Calculated properties

Compound	Space group	Method	Result
Eu6OsO12	R-3	DFT-r2SCAN	number of electrons in occupied 2p states per O atom 4.8; normalized first moment of the occupied O 2p projected density of states about EF -3.05 eV
Al₉Ni₂Sr	I4₁/amd	DFT-r2SCAN	number of electrons in occupied 3d states per Ni atom 8.9; normalized first moment of the occupied Ni 3d projected density of states about EF -2.69 eV; number of electrons in occupied 3p states per Al atom 2.3; normalized first moment of the occupied Al 3p projected density of states about EF -4.22 eV
La2YScS6	P21/c	DFT-r2SCAN	number of electrons in occupied 5d states per La atom 1.7; number of electrons in occupied 4f states per La atom 0.2; centre of gravity of the occupied La 4f states with respect to the top of the valence band -1.40 eV; number of electrons in occupied 4d states per Y atom 1.8; number of electrons in occupied 3d states per Sc atom 1.6; number of electrons in occupied 3p states per S atom 4.8
C₆Mn₂₁Si₂	R3	DFT-r2SCAN	number of electrons in occupied 3d states per Mn atom 5.7; normalized first moment of the occupied Mn 3d projected density of states about EF -2.67 eV; number of electrons in occupied 3p states per Si atom 3.2; normalized first moment of the occupied Si 3p projected density of states about EF -4.25 eV; number of electrons in occupied 2p states per C atom 3.5; normalized first moment of the occupied C 2p projected density of states about EF -5.27 eV
Mn₂S₄Zn	Fd-3m	DFT-r2SCAN	number of electrons in occupied 3d states per Zn atom 10; normalized first moment of the occupied Zn 3d projected density of states about EF -7.23 eV; number of electrons in occupied 3d states per Mn atom 5.2; normalized first moment of the occupied Mn 3d projected density of states about EF -3.62 eV; number of electrons in occupied 3p states per S atom 4.9; normalized first moment of the occupied S 3p projected density of states about EF -3.56 eV
GdIn₃	Pm-3m	DFT-r2SCAN	number of electrons in occupied 5d states per Gd atom 2.5; normalized first moment of the occupied Gd 5d projected density of states about EF -2.22 eV; number of electrons in occupied 4f states per Gd atom 7.0; normalized first moment of the occupied Gd 4f projected density of states about EF -5.59 eV; number of electrons in occupied 5s states per In atom 1.1; normalized first moment of the occupied In 5s projected density of states about EF -5.45 eV
PdSe₃Si	C2/m	r2SCAN+rVV10	number of electrons in occupied 4d states per Pd atom 9.0; centre of gravity of the occupied Pd 4d states with respect to the top of the valence band -2.24 eV; number of electrons in occupied 3p states per Si atom 2.3; number of electrons in occupied 4p states per Se atom 4.4; centre of gravity of the occupied Se 4p states with respect to the top of the valence band -2.88 eV
IrLa₂Ni₃Sb₄	P-4m2	DFT-r2SCAN	number of electrons in occupied 5d states per La atom 2.3; normalized first moment of the occupied La 5d projected density of states about EF -2.79 eV; number of electrons in occupied 4f states per La atom 0.2; normalized first moment of the occupied La 4f projected density of states about EF -1.81 eV; number of electrons in occupied 3d states per Ni atom 9.0; normalized first moment of the occupied Ni 3d projected density of states about EF -2.01 eV
CuInSc₂	Fm-3m	DFT-r2SCAN	number of electrons in occupied 3d states per Sc atom 1.8; normalized first moment of the occupied Sc 3d projected density of states about EF -1.77 eV; number of electrons in occupied 3d states per Cu atom 9.7; normalized first moment of the occupied Cu 3d projected density of states about EF -3.01 eV; number of electrons in occupied 5s states per In atom 1.3; normalized first moment of the occupied In 5s projected density of states about EF -6.16 eV
Ga₆Ni₂Zr₃	Pmmn	DFT-r2SCAN	number of electrons in occupied 4p states per Ga atom 2.2; normalized first moment of the occupied Ga 4p projected density of states about EF -3.50 eV
Pd2ZrSn	Fm-3m	DFT-r2SCAN	number of electrons in occupied 5p states per Sn atom 3.0; normalized first moment of the occupied Sn 5p projected density of states about EF -3.55 eV
bismuth (Bi)	Cmmm	r2SCAN+rVV10	number of electrons in occupied 6s states per Bi atom 1.9; normalized first moment of the occupied Bi 6s projected density of states about EF -10.82 eV; number of electrons in occupied 6p states per Bi atom 3.1; normalized first moment of the occupied Bi 6p projected density of states about EF -2.61 eV
Ag₂Ba₈Ge	Cm	DFT-r2SCAN	number of electrons in occupied 4p states per Ge atom 4.4; normalized first moment of the occupied Ge 4p projected density of states about EF -1.19 eV
Th2In	I4/mcm	DFT-r2SCAN	number of electrons in occupied 5p states per In atom 2.0; normalized first moment of the occupied In 5p projected density of states about EF -1.86 eV
CaCs₅F₁₅Ni₄	P6₃/mmc	r2SCAN+U	number of electrons in occupied 5p states per Cs atom 6.0; centre of gravity of the occupied Cs 5p states with respect to the top of the valence band -5.43 eV; number of electrons in occupied 3d states per Ni atom 8.2; centre of gravity of the occupied Ni 3d states with respect to the top of the valence band -1.62 eV; number of electrons in occupied 2p states per F atom 5.8; centre of gravity of the occupied F 2p states with respect to the top of the valence band -2.39 eV
N₃Ta₃₂	P2/m	DFT-r2SCAN	number of electrons in occupied 5d states per Ta atom 4.0; normalized first moment of the occupied Ta 5d projected density of states about EF -1.84 eV; number of electrons in occupied 2p states per N atom 4.0; normalized first moment of the occupied N 2p projected density of states about EF -6.15 eV
Mg₉Sr₃Zn₂	Immm	DFT-r2SCAN	number of electrons in occupied 3d states per Zn atom 10; normalized first moment of the occupied Zn 3d projected density of states about EF -7.21 eV
Er3AmS6	P21/m	DFT-r2SCAN	number of electrons in occupied 5d states per Er atom 1.8; number of electrons in occupied 6d states per Am atom 1.9; number of electrons in occupied 5f states per Am atom 6.4; centre of gravity of the occupied Am 5f states with respect to the top of the valence band -0.90 eV; number of electrons in occupied 3p states per S atom 4.7; centre of gravity of the occupied S 3p states with respect to the top of the valence band -2.40 eV
Rb6MnSe4	P63mc	r2SCAN+rVV10	number of electrons in occupied 4p states per Rb atom 6.0; centre of gravity of the occupied Rb 4p states with respect to the top of the valence band -11.19 eV; number of electrons in occupied 3d states per Mn atom 5.4; centre of gravity of the occupied Mn 3d states with respect to the top of the valence band -2.27 eV; number of electrons in occupied 4p states per Se atom 5.3; centre of gravity of the occupied Se 4p states with respect to the top of the valence band -1.20 eV
CoLa₄Pt	C2/c	DFT-r2SCAN	number of electrons in occupied 5d states per La atom 2.2; normalized first moment of the occupied La 5d projected density of states about EF -1.77 eV; number of electrons in occupied 4f states per La atom 0.2; normalized first moment of the occupied La 4f projected density of states about EF -1.79 eV; number of electrons in occupied 3d states per Co atom 7.9; normalized first moment of the occupied Co 3d projected density of states about EF -1.88 eV
Zn₅Zr	Cmmm	DFT-r2SCAN	number of electrons in occupied 4d states per Zr atom 4.1; normalized first moment of the occupied Zr 4d projected density of states about EF -1.84 eV; number of electrons in occupied 3d states per Zn atom 10; normalized first moment of the occupied Zn 3d projected density of states about EF -7.47 eV
CaLaAgTeSe2	Cmcm	r2SCAN+rVV10	number of electrons in occupied 4d states per Ag atom 9.8; centre of gravity of the occupied Ag 4d states with respect to the top of the valence band -4.29 eV; number of electrons in occupied 5d states per La atom 1.9; number of electrons in occupied 4f states per La atom 0.2; centre of gravity of the occupied La 4f states with respect to the top of the valence band -1.37 eV; number of electrons in occupied 5s states per Te atom 1.8
B₂CaHfO₆	R-3	DFT-r2SCAN	number of electrons in occupied 5d states per Hf atom 1.6; centre of gravity of the occupied Hf 5d states with respect to the top of the valence band -3.53 eV; number of electrons in occupied 2p states per B atom 1.0; centre of gravity of the occupied B 2p states with respect to the top of the valence band -4.28 eV; number of electrons in occupied 2p states per O atom 5.0; centre of gravity of the occupied O 2p states with respect to the top of the valence band -2.54 eV
Na₅UO₂(HSO₄)(SO₄)₃·H₂O	P-1	DFT-r2SCAN	number of electrons in occupied 3p states per S atom 1.2; centre of gravity of the occupied S 3p states with respect to the top of the valence band -6.12 eV; number of electrons in occupied 2p states per O atom 4.8; centre of gravity of the occupied O 2p states with respect to the top of the valence band -2.94 eV